{"compound": "short-circuited metal-insulator-metal stack of hexagonal wurtzite AlN(0001) with SrO-terminated SrRuO3(001) on both sides", "system": "8 cation layers thick, cubic perovskite SrRuO3 strained to match the film, single domain with abrupt interfaces", "method": "r²SCAN+rVV10", "remark": "the same calculation in HSE06 missed its lab check; an electrode reconstructed; carriers spilled into the film in r2SCAN+rVV10, so barriers and fields reflect a pinned band edge, not the interface", "electron barrier (interface that the polarization points away from) [eV]": 5.07, "electron barrier (interface that the polarization points toward) [eV]": 0.10, "hole barrier (interface that the polarization points away from) [eV]": -0.34, "hole barrier (interface that the polarization points toward) [eV]": 4.63}
{"compound": "OH-covered (0001) face of α-Al2O3 bearing 15.3 bridging OH groups per square nanometre", "system": "ordered monolayer of the silanetriol C11H26O4Si (O-H* + R-Si(OH)3 → O-Si(OH)2R* + H2O, R = 11-hydroxyundecyl)", "method": "r²SCAN+rVV10 on rev-vdW-DF2 geometries", "remark": "not checked against measurements; the silanes aren't cross-linked; a small difference, which magnifies errors", "reaction energy per added molecule (on going from 3.41 to 5.11 per nm², negative if favourable) [eV]": -0.1}
{"compound": "an extra O atom in amorphous W36Si14N50", "system": "in one cell, at the highest saddle of the easiest endless path, with nearby atoms Si 1.80, W 2.03, W 2.13 Å away, without zero-point energy", "method": "PBEsol on rescaled r²SCAN geometries", "remark": "not checked against measurements; for H in metallic glasses such barriers are mostly above the measured ones; a learned potential made the glass", "activation energy of permeation (per atom, from triplet O2 gas) [eV]": -0.83, "activation energy of diffusion [eV]": 3.03}
{"compound": "Hg at the Σ5 (210)[001] symmetric tilt grain boundary in fcc Al", "system": "one solute atom per 0.89 nm²", "method": "GGA-PBEsol", "remark": "the same calculation in r2SCAN missed its lab check", "segregation energy from a substitutional site in bulk Al (negative if bound) (most stable site) [eV]": -0.41}
{"compound": "single C atom inserted into amorphous TaN", "system": "in one cell, at the most stable site, with nearby atoms Ta 2.07, Ta 2.08, Ta 2.10, Ta 2.16, Ta 2.22 Å away, without zero-point energy", "method": "PBEsol on rescaled r²SCAN geometries", "remark": "not checked against measurements; a learned potential made the glass", "solution energy at the most stable site (per atom, from diamond) [eV]": -0.04}
{"compound": "short-circuited metal-insulator-metal stack of hexagonal wurtzite Al0.67Sc0.33N(0001) with SrO-terminated SrIrO3(001) on both sides", "system": "8 cation planes thick, ordered alloy with zigzag chains of the rarer cation, cubic perovskite SrIrO3 strained to fit the film, single domain", "method": "r²SCAN+rVV10", "remark": "not checked against measurements", "lower principal strain of the electrode to fit the film (positive if tensile) [%]": 0.6, "higher principal strain of the electrode to fit the film (positive if tensile) [%]": 5.1}
{"compound": "a-InGaO (In:Ga = 1:2)", "system": "H atom (neighbours In at 1.75 Å (which has 5 O), In at 1.98 Å (4 O); nearest O at 2.38 and 2.54 Å) at interstitial H (charge -1; as H on metal; nearest metals In at 1.8 Å, In at 2.0 Å, Ga at 2.8 Å, In at 3.0 Å and In at 3.6 Å)", "method": "r2SCAN meta-GGA", "remark": "such values missed their lab check, which had only other elements; a learned potential made the glass; usually not the lowest form at this charge; includes a lasting rearrangement of the glass", "quadrupole coupling C_Q of ²H [MHz]": 0.080, "field-gradient asymmetry η": 0.11}
{"compound": "surface reaction SiCl(ads) → Cl(ads) + Si(ads) on Co(0001)", "method": "harmonic transition-state theory on RPBE//rev-vdW-DF2", "log10 of the forward rate constant in s⁻¹ (200 °C)": 4.7, "log10 of the forward rate constant in s⁻¹ (300 °C)": 6.1, "log10 of the forward rate constant in s⁻¹ (400 °C)": 7.1, "log10 of the backward rate constant in s⁻¹ (300 °C, per site at unit coverages)": 9.2}
{"compound": "slab model of the orthorhombic Pca21 HfO2 (101) surface (free-standing, 4 cation layers)", "system": "polarization along the c axis, (1×2) surface cell, 1 O²⁻ added to the positive side and 1 removed from the negative side per 73 Å²", "method": "r²SCAN+rVV10", "remark": "not checked against measurements; it may have no barrier to the lower form; only metastable", "polar displacement in the film's middle as a share of the bulk's (along the bulk's direction) [%]": 124, "polar displacement of the cations relative to the anions in the film's middle (in-plane magnitude) [Å]": 0.224, "polar displacement of the cations relative to the anions in the film's middle (toward the positive face) [Å]": 0.282}
{"compound": "splitting of chemisorbed CH3NH into adsorbed CH2NH and a hydrogen adatom on Si-terminated MoSi2(112) with the tetragonal structure", "method": "RPBE//rev-vdW-DF2", "activation barrier from the adsorbed reactant [eV]": 1.38}
{"compound": "S substituting for Si at the metastable form of the coincidence interface of Si-terminated NiSi2(111) with N-terminated TiN(111)", "system": "interfacial solute density of one atom per 0.88 nm², 7:12 surface cells in coincidence at 10.9°, TiN side strained by -2.8% and -2.8%", "method": "GGA-PBEsol", "remark": "not checked against measurements; an idealized interface, with no sites tried inside the TiN; the clean interface may be only metastable", "segregation energy from a substitutional site in bulk NiSi2 (negative if bound) (most stable site) [eV]": -1.09}
{"compound": "the gas-phase ion-pair formation e⁻ + ReO3Me → ReO2Me⁺ + O⁻ + e⁻", "method": "PBE0-D3(BJ)//ωB97X-D3(BJ)", "remark": "not checked against measurements", "thermochemical threshold energy at 0 K [eV]": 14.01}